[PBEsol] Al2Te5 [I4/m]: mean clamped-ion dielectric constant = 14.12, polarization-averaged long-wavelength refractive index = 3.757
[r2SCAN] Ba4CoCuO6 [C2/m]: calculated bandgap energy = 1.0 eV